{"formula": "Cs₄Fe₄O₇F₂", "sg": "#150", "xc": "r²SCAN", "mass density [g cm⁻³]": 4.14, "energy above the convex hull of competing phases [meV atom⁻¹]": 16, "E_coh [eV per atom]": 4.52}
{"formula": "Mn(NH₃)H₂", "sg": "#12", "xc": "r2SCAN+rVV10", "magnetic moment [μB/atom]": 0.0}